- MgGeTeO6 in No. 102: DFT (r2SCAN) calculated band gap volume deformation potential -9.88 eV, band gap pressure coefficient 50.5 meV per GPa, calculated dE_g^dir/d ln V -9.88 eV
- scheelite-type yttrium arsenate in No. 88: DFT (r2SCAN) calculated band gap volume deformation potential -6.09 eV, band gap pressure coefficient 38.6 meV per GPa, calculated dE_g^dir/d ln V -6.09 eV
- α-PbO2-type GeO2 in Pbcn: DFT (r2SCAN) calculated band gap volume deformation potential -14.46 eV, band gap pressure coefficient 55.1 meV per GPa, calculated dE_g^dir/d ln V -14.46 eV